Simulation summary

uncovered (110) face of molybdenum, surface Mo atom (bonded to 10 Mo, and to O of the adsorbate; 0.1 Å above the adsorbate-free surface's top heavy atom; one of 2 alike) beside intact adsorbed CoCp(CO)2, coverage 0.89 per nm²; r2SCAN on r2SCAN+rVV10 geometries; ground-state q_Bader(Mo) 0.21 e; Bader charge on core-ionised Mo, counting the hole's positive charge -0.21 e